Task: estimate the transition-state theory on HSE06-D3(BJ)//r2SCAN+rVV10 result for the ligand transfer F* + SiHCl(CH3)2 → H* + SiFCl(CH3)2, which hands H to a top Hf atom (originally bonded to 5 F and 1 O) on amorphous HfO2 film surface carrying 6.7 fluorine atoms per nm² (1.19 nm² cell) (remark: r2SCAN+rVV10 missed its lab check on barriers; a higher saddle may lie on the way; one patch of a glass that a learned potential made; the barrier may be largely the molecule's release from another site; the products lie above the transition state; the surface is metastable, as it has a lower form).
Answer: log10 of the pseudo-first-order rate constant in s⁻¹ per free site, from the gas at 1 Torr and 250 °C -4.6, log10 of the pseudo-first-order rate constant in s⁻¹ per free site, from the gas at 1 Torr and 350 °C -3.9, log10 k (k in s⁻¹) at 150 °C, starting from the adsorbed state -6.9, log10 k (k in s⁻¹) at 250 °C, starting from the adsorbed state -3.4 and log10 k (k in s⁻¹) at 350 °C, starting from the adsorbed state -1.0

Task: estimate the RPBE//rev-vdW-DF2 result for the reaction Al(CH2CHCH2)(N(CH3)2)2* → Al(CH2CHCH2)(N(CH3)2)* + N(CH3)2* on Al/Rh-terminated RhAl(110) (remark: this method puts whole depositions too far uphill).
Answer: reaction energy with each species adsorbed separately 0.15 eV

Q: What does RPBE//r2SCAN+rVV10 give for the removal of one surface atom as CuO(g) on O adsorbed on clean Cu(100), coverage 15.8 nm⁻² (1.01 nm² cell) (remark: not checked against measurements; a rebuilt layer, which a real surface needn't reach; an upper bound; its electronic state is in doubt; r2SCAN+rVV10's magnetism here may be an artefact)?
A: The ΔE_removal at the most favorable site found, with any ligands drawn from the surface is 3.21 eV.

Task: estimate the r2SCAN on r2SCAN+rVV10 geometries result for Ru(0001)-p(2×2)-O (θ = 1/4, hcp sites).
Answer: vacuum work function 5.21 eV

Q: What does GGA-PBEsol give for GaN (wurtzite), Sc content 33.3% of cation sites ((0001) film at -1% biaxial strain, one quasi-random Ga32Sc16N48 cell) (remark: not checked against measurements)?
A: The static relative permittivity εr normal to c at constant strain is 11.07 and the κ33 (static, fixed strain) is 13.24.

Q: What does r2SCAN+rVV10 give for a C atom (in C4H10AlO4; bonded to 3 H and C; one of 2 alike) of the adsorbed product of the step O-AlMe(OiPr)* + O3 → O-Al(OiPr)(CH2-OOOH)* (earlier: AlMe2(OiPr) monomer binds at O-H and loses Me as CH4) on α-cristobalite SiO2(101) with 4.9 single silanols per nm² (coverage 0.61 per nm²) (remark: the product may have lower forms)?
A: The r(C-H) is 1.09 Å, the interatomic distance between bonded C atoms is 1.52 Å and the height along the surface normal, measured from the adsorbate-free slab's topmost heavy atom is 1.5 Å.

Q: What does r²SCAN give for an O atom (bonded to 1 In, 1 Ga and 1 Zn; 2.89 Å from the defect) at an O vacancy (charge +2; the missing O was bonded to 2 In and 2 Zn; nearest metals Zn at 2.2 Å, In at 2.3 Å, In at 2.4 Å, Zn at 2.5 Å and Zn at 3.4 Å) in InGaZnO4 (amorphous) (remark: such values missed their lab check; a learned potential made the glass; the sign means little, as η is near 1)?
A: The nuclear quadrupole coupling constant C_Q of ¹⁷O is -4.11 MHz and the asymmetry ηQ of the quadrupole coupling tensor is 0.99.

Q: What does PBE0-D3(BJ) on r2SCAN+rVV10 geometries give for the amorphous phase of Nb2O5 (over 5 cells of 105 atoms) (remark: a learned potential made the glass)?
A: The theoretical median electronic gap at k = 0 including band tails is 4.95 eV.

Task: estimate the HSE result for interstitial Au (Au_i) in beta-silicon nitride (charge 0, spin 1/2, about C3h symmetry).
Answer: net unpaired spin on all gold atoms combined 0.45 electrons, net unpaired spin on all nitrogen atoms combined 0.49 electrons and net unpaired spin on all silicon atoms combined 0.07 electrons

Q: What does PBEsol + Boltzmann transport with a constant mean free path give for hexagonal AgLuSi (space group P-62m, #189) (r2SCAN structure) (remark: the same calculation in r2SCAN missed its lab check; so anisotropic that a polycrystal's value can lie far from the mean)?
A: The low-field ordinary Hall constant at 295 K for a field applied along the a direction (positive if hole-like) is -22.4 ×10⁻¹⁰ m³/C, the ordinary weak-field Hall coefficient at 295 K with the field along the c axis (negative for electron-like carriers) is 45.7 ×10⁻¹⁰ m³/C and the directionally averaged low-field Hall coefficient R0 at T = 295 K is 0.317 ×10⁻¹⁰ m³/C.

Task: estimate the r2SCAN+rVV10 result for the polar o-phase of Hf0.5Zr0.5O2 (Pca2₁) ((101) film at +3% biaxial strain, one quasi-random Hf16Zr16O64 cell) (remark: not checked against measurements).
Answer: theoretical band gap Eg 4.42 eV

Q: What does RPBE give for SiH2 adsorbed on bare NiSi(010), in the setting Pnma, whose b is the shortest axis (coverage 0.89 per nm², intact) (remark: not checked against measurements; the thin slab distorts; the surface is metastable, as it has a lower form; at best metastable, as a reacted form is lower in r2SCAN+rVV10; a bond of the surface opens)?
A: The adsorption energy E_ads (negative = exothermic) is -3.09 eV.